{"formula": "the gas-phase dissociative ionization e⁻ + ZrF4(OMe2) → ZrF3(OMe2) + F⁺ + 2 e⁻", "xc": "B2GP-PLYP-D3(BJ)//ωB97X-D3(BJ)", "remark": "not checked against measurements", "thermochemical threshold energy at 0 K [eV]": 24.15}
{"formula": "low-density a-InGaZnO4 model with ρ = 5.24 g·cm⁻³", "case": "O atom (bonded to 2 In, 1 Ga and 1 Zn; 3.44 Å from the defect) at interstitial H (charge -1; as a hydroxyl; nearest metals Ga at 2.3 Å, Zn at 2.6 Å, Ga at 2.7 Å, Ga at 3.0 Å and In at 3.6 Å)", "xc": "r²SCAN", "remark": "such values missed their lab check; a learned potential made the glass; metals trap two of the electrons, and in HSE06 such forms are almost never as stable as charge +1", "quadrupole coupling C_Q of ¹⁷O [MHz]": -2.62, "field-gradient asymmetry η": 0.57}
{"formula": "gas-phase dissociative ionization e⁻ + AlH2(hmds) → AlH2 + hmds⁺ (rearranged) + 2 e⁻", "case": "hmds: bis(trimethylsilyl)amido", "xc": "ωB97M-V//ωB97X-D3(BJ)", "remark": "not checked against measurements", "thermochemical threshold energy at 0 K [eV]": 10.42}
{"formula": "gaseous AlH2F", "case": "10 Pa in 100 Pa of N2", "xc": "unimolecular rate theory on r²SCAN-D4//PBE0-D3(BJ)", "remark": "the same calculation in ωB97M-V missed its lab check on main-group rates; the program warned about an electronic state", "log10 of the total one-step unimolecular decomposition rate in s⁻¹ (100 °C)": -32.3, "log10 of the total one-step unimolecular decomposition rate in s⁻¹ (200 °C)": -23.0, "log10 of the total one-step unimolecular decomposition rate in s⁻¹ (300 °C)": -17.0, "log10 of the total one-step unimolecular decomposition rate in s⁻¹ (400 °C)": -12.8}
{"formula": "bare Mo(110) slab", "case": "C atom (bonded to 3 F and C) of intact adsorbed CF3COOH, coverage 0.89 per nm²", "xc": "PBEsol ΔSCF on r²SCAN+rVV10 geometries", "remark": "its lab check passed, but had no case like this", "core-level C 1s binding energy (from the Fermi level, calibrated to one measured line) [eV]": 291.42}
{"formula": "solution-phase [Ru(NH3)(H2O)5]⁴⁺ in H2O", "case": "octahedral, triplet", "xc": "B3LYP-D4/C-PCM with no outer waters", "highest harmonic wavenumber [cm-1]": 3734}
{"formula": "one added water molecule (whole or as two hydroxyls) in amorphous Ga-Zn oxide (Ga:Zn = 2:1)", "case": "at a site beside a void where it rests at charge 0 as two hydroxyls, with O bonded to Zn at 2.03 Å, Zn at 2.10 Å, Zn at 2.11 Å, and O bonded to Ga at 1.88 Å, Zn at 2.09 Å", "xc": "r²SCAN", "remark": "a learned potential made the glass; not checked against measurements, and a related check on crystals missed; one site in one model", "energy as two hydroxyls less that as the whole molecule [eV]": -0.26}
{"formula": "otherwise H-covered 4H-SiC(000-1) with bilayer steps", "case": "reaction C2H4(g) → C2H4* (addition to dangling bonds; one C atom bonds to each site) at an atom of a step's edge and a top atom bonded to it (bare Si and bare C), 2.62 nm² cell", "xc": "r²SCAN+rVV10", "remark": "this method missed its lab check on barriers", "activation barrier (from the adsorbed state) [eV]": 0.10, "transition-state energy (relative to the separated reactants) [eV]": -0.26, "reverse barrier [eV]": 2.17, "overall barrier (largest rise from any state to a later one) [eV]": 0.10}
{"formula": "HfZrO4", "sg": "Pc, no. 7", "case": "defect pair of an aluminum-on-hafnium substitution and an interstitial hydrogen atom, an ordered alloy, in its lowest form at each charge", "xc": "HSE", "remark": "not checked against measurements", "change in formation energy at a hydrostatic volume change of -1.5% (charge -2, Fermi level at the valence band top) [meV]": 18, "change in formation energy at a hydrostatic volume change of +1.5% (charge -2, Fermi level at the valence band top) [meV]": -35, "change in formation energy at -2% biaxial strain in the (001) plane (charge -2, Fermi level at the valence band top) [meV]": -199, "change in formation energy at +2% biaxial strain in the (001) plane (charge -2, Fermi level at the valence band top) [meV]": -58, "change in formation energy at -1% strain under uniaxial stress along [100] (charge -2, Fermi level at the valence band top) [meV]": -26, "change in formation energy at +1% strain under uniaxial stress along [100] (charge -2, Fermi level at the valence band top) [meV]": -9}
{"formula": "isolated Ru adatom on single-layer WS2", "xc": "transition-state theory on r²SCAN+rVV10", "remark": "this method missed its lab check on barriers", "rate per path of hopping in the easiest direction (25 °C) [s⁻¹]": 0.00054, "rate per path of hopping in the easiest direction (100 °C) [s⁻¹]": 1.2, "rate per path of hopping in the easiest direction (250 °C) [s⁻¹]": 7700, "rate per path of hopping in the easiest direction (400 °C) [s⁻¹]": 1e+06}
{"formula": "pristine Ru(0001) compared to a-SiO2 with a surface OH density of 4.1 per nm²", "case": "initial uptake of (2,4-dimethylpentadienyl)(ethylcyclopentadienyl)ruthenium after the inhibitor butanal (100 Pa; a layer with a one-molecule gap in each cell wherever it stays), precursor at 10 Pa", "xc": "transition-state theory on optB88-vdW//r²SCAN+rVV10 (no better than guessing on published processes)", "remark": "r2SCAN+rVV10 missed its lab check on sticking probabilities; first steps on ideal surfaces, not a film's selectivity; one patch of a glass that a learned potential made; the limits are for a further step that takes 1 s or no time; the slab has a lower form; this approach missed its lab check on selectivity; uptake on Ru(0001) may be too high; uptake on SiO2 is rough", "lower limit of log10 of the uptake rate on Ru(0001) over that on SiO2 (150 °C)": -1.0, "upper limit of log10 of the uptake rate on Ru(0001) over that on SiO2 (150 °C)": 3.2}
{"formula": "amorphous In-Zn-O with In:Zn = 1:1", "case": "Zn atom (bonded to 4 O; 2.87 Å from the defect) at an O vacancy holding one H (charge -1; as H on metal; the missing O was bonded to 3 In and 1 Zn; nearest metals In at 1.7 Å, In at 2.3 Å, In at 2.5 Å, In at 2.5 Å and Zn at 3.5 Å)", "xc": "r²SCAN", "remark": "such values missed their lab check; a learned potential made the glass; it may ionize in a larger cell; metals trap two of the electrons, and in HSE06 such forms are almost never as stable as charge +1", "quadrupole coupling C_Q of ⁶⁷Zn [MHz]": 29.0, "field-gradient asymmetry η": 0.36}
{"formula": "free pair of neutral magnesium and platinum atoms", "case": "lowest electronic state found, head-on collision, by centre-of-mass energy", "xc": "scalar-relativistic PBE0", "remark": "not checked against measurements", "distance of closest approach (at 300 eV) [Å]": 0.782, "distance of closest approach (at 1000 eV) [Å]": 0.552, "distance of closest approach (at 3000 eV) [Å]": 0.3824}
{"formula": "W(110) (clean surface)", "case": "diethyl disulfide adsorbed, 1.13 nm² cell", "xc": "RPBE//r²SCAN+rVV10", "remark": "not checked against measurements; a lower, reacted state exists", "molecular adsorption energy (negative if bound) [eV]": -0.71}
{"formula": "Cu(111) (clean surface)", "case": "reaction [C2H5O]* + Hf(NMe2)4 → NMe2* + [C2H5O]Hf(NMe2)3 (Hf(NMe2)4 = tetrakis(dimethylamido)hafnium) at a full inhibitor layer of ethanol (bound by EtOH → C2H5O* + ½ H2; 4.7 per nm²), less one molecule per cell,, 1.48 nm² cell", "xc": "r²SCAN+rVV10", "remark": "not checked against measurements", "reaction energy (from the separated reactants to the separated products) [eV]": -0.23}
{"formula": "short-circuited Pt(111)/Pca2_1-ZrO2(001)/Pt(111) heterostructure", "case": "8 cation planes thick, fcc Pt strained to fit the film, abrupt single-domain model, polarization counted from cubic fluorite", "xc": "r²SCAN+rVV10", "remark": "the same calculation in HSE06 missed its lab check; the electrode is strained by up to 5.3%; an electrode reconstructed", "electron barrier (interface that the polarization points away from) [eV]": 2.62, "electron barrier (interface that the polarization points toward) [eV]": 2.72, "hole barrier (interface that the polarization points away from) [eV]": 1.76, "hole barrier (interface that the polarization points toward) [eV]": 1.67}
{"formula": "Mg atom inserted into amorphous TiO2", "case": "charge +2, mean over cells' lowest sites", "xc": "r²SCAN", "remark": "a learned potential made the glass", "Bader charge of Mg [e]": 1.78, "net spin moment [μB]": 0}
{"formula": "gas-phase dissociative ionization e⁻ + Si(NMe2)3(OMe) → Si(NMe2)2(OMe) + NMe2⁺ + 2 e⁻", "xc": "ωB97M-V//ωB97X-D3(BJ)", "remark": "not checked against measurements; a ground state's spin is unsure; the ion is taken intact, though it has a lower isomer", "thermochemical threshold energy at 0 K [eV]": 13.20}
{"formula": "a free-standing (-111) film of 3 cation layers cut from monoclinic (P21/c) HfO2", "case": "with 4 × (O replaced by 2 F) on each face per 44 Å² cell", "xc": "r²SCAN+rVV10", "remark": "not checked against measurements", "mean bond length in cation layer 1 (counted from the surface, mean of both faces) [Å]": 2.097, "mean bond length in cation layer 2 (counted from the surface, mean of both faces) [Å]": 2.118}
{"formula": "reaction Ti(CH3CH(CH3)O)4(NH)* → Ti(CH3CH(CH3)O)4* + NH* on N/Ti-terminated TiN(100)", "xc": "r²SCAN+rVV10//rev-vdW-DF2", "remark": "the same calculation in rev-vdW-DF2 missed its lab check; the barrier may be too low, as DFT didn't follow the whole path", "activation barrier from the adsorbed reactant [eV]": 1.79}
{"formula": "binding of C6H4O2²⁻ to [Ni(C6H4O2)(H2O)4] in water to give [Ni(C6H4O2)2(H2O)2]²⁻ and 2 H2O", "case": "ligand, in any protonation state: catecholate", "xc": "ωB97M-V/C-PCM//B3LYP-D4 with no outer waters", "remark": "the same calculation in ωB97M-V/SMD missed its lab check; a structure keeps a stray imaginary mode", "log10 of the binding constant at 25 °C": 21.5}
{"formula": "free pair of neutral indium and thallium atoms", "case": "lowest electronic state found, relative to the separate atoms", "xc": "scalar-relativistic MP2", "remark": "not checked against measurements", "interaction energy (0.9 Å apart) [eV]": 529.8, "interaction energy (1 Å apart) [eV]": 338.5, "interaction energy (1.1 Å apart) [eV]": 221.0}
{"formula": "polar orthorhombic (Pca21) HfO2 with uncompensated vacancies on 3.12% of the O sites", "case": "clamped to the polar phase's (001) plane at 0% biaxial strain, in its own lowest orientation, Hf32O62 cell", "xc": "r²SCAN", "remark": "not checked against measurements", "energy relative to the polar Pca21 film [meV per formula unit]": 0.0}
{"formula": "Al8Mo3", "sg": "C2/m, no. 12", "case": "0.2 at.% excess Al, cell with β = 101°", "xc": "RPBE + transition-state theory with r²SCAN vibrations", "remark": "the same calculation in r2SCAN missed its lab check on diffusion in compounds; a lower path may exist", "Arrhenius activation energy at 300 °C of the net-transport (not tracer) diffusivity of Mo (along c) [eV]": 4.29, "log10 of the net-transport (not tracer) diffusivity of Mo in cm²/s at 100 °C (along c)": -58.6, "log10 of the net-transport (not tracer) diffusivity of Mo in cm²/s at 300 °C (along c)": -38.4, "log10 of the net-transport (not tracer) diffusivity of Mo in cm²/s at 400 °C (along c)": -32.8}
{"formula": "free-standing (110) film of 10 cation layers cut from zinc blende (F-43m) AlN", "case": "indexed on a 4.4 × 4.4 × 4.4 Å cell, bare", "xc": "one-shot HSE06 on r²SCAN+rVV10 orbitals and geometries", "remark": "not checked against measurements; the k-mesh can miss a band edge", "electron affinity (from the bulk band edge, mean of both faces) [eV]": 2.53}
{"formula": "diamond cubic Si", "sg": "Fd-3m", "case": "Sc on Si's site, charge +1, Sc relaxed off the site, no free-carrier scattering, 1e20 defects/cm³", "xc": "HSE06 (partly with r²SCAN force constants) + T-matrix and Boltzmann transport", "remark": "the same calculation in r2SCAN missed its lab check on dopants that give free carriers; rough, as its electronic state depends on the k-points; rough, as it relaxed to another structure than r2SCAN's; that move may be an artifact of one k-point; rough, as its distortion may be an artifact of one k-point", "lattice thermal conductivity at 200 K [W/(m K)]": 71.8, "lattice thermal conductivity at 400 K [W/(m K)]": 43.5, "lattice thermal conductivity at 600 K [W/(m K)]": 32.8}
{"formula": "the gas-phase dissociative electron attachment e⁻ + TiF3(NH3) → TiF2(NH3)⁻ + F", "xc": "PBE0-D3(BJ)//ωB97X-D3(BJ)", "remark": "not checked against measurements", "thermochemical threshold energy at 0 K [eV]": 5.59}
{"formula": "monoclinic (P21/c) ZrO2", "case": "clamped to the polar phase's (011) plane at -2% biaxial strain, in its own lowest orientation", "xc": "r²SCAN+rVV10", "effective coordination number of Zr": 6.5, "mean bond length of Zr [Å]": 2.142, "effective coordination number of O": 3.3, "mean bond length of O [Å]": 2.145}
{"formula": "a 4-atom Rh cluster on bare wurtzite ZnO(10-10)", "case": "unreacted with the surface", "xc": "rev-vdW-DF2", "remark": "the same calculation in r2SCAN+rVV10 missed its lab check; its magnetic state differs between methods; the flat form isn't level", "energy of the heaped or upright form less the flat-lying form [eV]": -0.16}
{"formula": "the reaction cyclo[CCHCHCHCH]* → cyclo[CCCHCHCH]* + H* on Si-terminated NbSi2(10-12)", "xc": "optB88-vdW//rev-vdW-DF2", "remark": "the same calculation in rev-vdW-DF2 missed its lab check; the surface itself rearranges", "activation barrier from the adsorbed reactant [eV]": 1.08}
{"formula": "SiHI* ⟶ SiI* + H* at the Si-terminated (011) facet of RhSi (MnP structure type, lattice constants b < a < c)", "xc": "optB88-vdW//rev-vdW-DF2", "remark": "not checked against measurements", "reaction energy (each species adsorbed separately) [eV]": 0.11}
{"formula": "ScSi(001)", "sg": "Cmcm, no. 63", "case": "axes: 4.0 × 9.9 × 3.7 Å", "xc": "optB88-vdW//rev-vdW-DF2", "remark": "not checked against measurements", "work function [eV]": 3.90}